Simulation summary

With r2SCAN+rVV10, we obtain for Tl2PuGeTe4 (space group P2/m) a density of states at the Fermi energy of 0.14 per eV per atom.